With DFT (PBEsol), we obtain for Cs₂La₂OSe₃ (space group P3m1, No. 156) (remark: without LO-TO splitting) a highest zone-center phonon frequency of 299 cm-1. With DFT (PBEsol), we obtain for AuSb2 (space group Fm-3m) (remark: without LO-TO splitting) a highest zone-center phonon frequency of 110 cm-1. Calculations on Ca₂Ni₂Cu (space group Immm, No. 71) with DFT (r2SCAN) (remark: without LO-TO splitting) yield a highest zone-center phonon frequency of 226 cm-1. With DFT (PBEsol), we obtain for NaMoIn₂F₆ (space group Fm3̄m, No. 225) (remark: without LO-TO splitting) a highest zone-center phonon frequency of 529 cm-1. Calculations on C₆H₃F₃ (space group C2/c, No. 15) (at 1.5 GPa) with r2SCAN+D3(BJ) (remark: without LO-TO splitting) yield a highest zone-center phonon frequency of 3263 cm-1. With DFT (PBEsol), we obtain for Au₂InGaSe₂Te₂ (space group C2, No. 5) (remark: without LO-TO splitting) a highest zone-center phonon frequency of 219 cm-1. With hybrid DFT (HSE06), we obtain for Ca₂SnN₂ (space group C2/m, No. 12) (remark: without LO-TO splitting) a highest zone-center phonon frequency of 552 cm-1. Calculations on TiPt₄Cu (space group F4̄3m, No. 216) with DFT (PBEsol) (remark: without LO-TO splitting) yield a highest zone-center phonon frequency of 310 cm-1. Calculations on Ti₄PdCu (space group P4/mmm, No. 123) with DFT (PBEsol) (remark: without LO-TO splitting) yield a highest zone-center phonon frequency of 307 cm-1. With MACE-MPA-0 (machine-learned potential), we obtain for TiNi₃Si₂ (space group P6̄m2, No. 187) (remark: without LO-TO splitting) a highest zone-center phonon frequency of 408 cm-1. Calculations on β-BaCu₂S₂ with DFT (r2SCAN) (remark: doubtful: the differences between the cells may be largely numerical noise or rounding; without LO-TO splitting) yield a highest zone-center phonon frequency of 298 cm-1. Calculations on LaCN2Cl (space group P21/m) (-1.2% biaxial strain in the (001) plane) with DFT (PBEsol) (remark: without LO-TO splitting) yield a highest zone-center phonon frequency of 2083 cm-1. With rVV10, we obtain for Ti₂MnFeIr₂Al₂ (space group P4̄m2, No. 115) (remark: without LO-TO splitting) a highest zone-center phonon frequency of 378 cm-1. With SevenNet-0 (machine-learned potential), we obtain for AuAgBr5 (space group C2/m) (remark: without LO-TO splitting) a highest zone-center phonon frequency of 239 cm-1. With PET-MAD-S 1.6+D3(BJ) (machine-learned potential), we obtain for Sn₃PtS₈ (space group P3̄m1, No. 164) (remark: without LO-TO splitting) a highest zone-center phonon frequency of 376 cm-1. With PET-OMat-S (machine-learned potential), we obtain for Lu₅BiSe₄ (space group Immm, No. 71) (remark: without LO-TO splitting) a highest zone-center phonon frequency of 184 cm-1. With DFT (PBEsol), we obtain for Ag₂CuSn (space group P4/mmm, No. 123) (remark: without LO-TO splitting) a highest zone-center phonon frequency of 168 cm-1. Calculations on Fe4GaAlN2 (space group P-6m2) with PET-OMat-S (machine-learned potential) (remark: without LO-TO splitting) yield a highest zone-center phonon frequency of 504 cm-1. Calculations on Ir4MgZnTi2 (space group I4/mmm) with PET-MAD-S 1.6 (machine-learned potential) (remark: without LO-TO splitting) yield a highest zone-center phonon frequency of 354 cm-1. With PET-OMAD-S (machine-learned potential), we obtain for RuAsSe (space group P2₁, No. 4) (remark: without LO-TO splitting) a highest zone-center phonon frequency of 309 cm-1. With PET-OMAD-S (machine-learned potential), we obtain for InAl₂N₂As (space group P3m1, No. 156) (remark: without LO-TO splitting) a highest zone-center phonon frequency of 688 cm-1. With PET-OMat-S+D3(BJ) (machine-learned potential), we obtain for SrVI₄ (space group P2/m, No. 10) (remark: without LO-TO splitting) a highest zone-center phonon frequency of 188 cm-1. Calculations on YSc₂ZnN (space group P4/mmm, No. 123) with MACE-MPA-0 (machine-learned potential) (remark: without LO-TO splitting) yield a highest zone-center phonon frequency of 383 cm-1. With DFT (r2SCAN), we obtain for CdGe₂ (space group R3̄m, No. 166) (remark: without LO-TO splitting) a highest zone-center phonon frequency of 228 cm-1. Calculations on HfTiSi (space group P4/nmm, No. 129) with hybrid DFT (HSE06) (remark: without LO-TO splitting) yield a highest zone-center phonon frequency of 373 cm-1. With PET-MAD-S 1.6 (machine-learned potential), we obtain for ScTa₂Sn₄ (space group I4/mmm, No. 139) (remark: without LO-TO splitting) a highest zone-center phonon frequency of 205 cm-1. Calculations on Cd₂LaRh (space group Cmcm, No. 63) with PET-MAD-S 1.6 (machine-learned potential) (remark: without LO-TO splitting) yield a highest zone-center phonon frequency of 155 cm-1. With PET-OMat-S (machine-learned potential), we obtain for Cu3Pd3C2 (space group R32) (remark: without LO-TO splitting) a highest zone-center phonon frequency of 582 cm-1. With SevenNet-0+D3(BJ) (machine-learned potential), we obtain for Cs₂MgCoAg₂S₄ (space group C222, No. 21) (remark: without LO-TO splitting) a highest zone-center phonon frequency of 306 cm-1. With DFT (PBEsol), we obtain for Y3Co2Zn (space group P4/mmm) (remark: without LO-TO splitting) a highest zone-center phonon frequency of 200 cm-1. With PBEsol+D3(BJ), we obtain for CdHgSSe (space group P3m1, No. 156) (remark: without LO-TO splitting) a highest zone-center phonon frequency of 271 cm-1. With HSE06+D3(BJ), we obtain for C₁₀H₈Br₂Cl₂N₂Pd (space group P1̄, No. 2) (at 0.5 GPa) (remark: without LO-TO splitting) a highest zone-center phonon frequency of 3249 cm-1.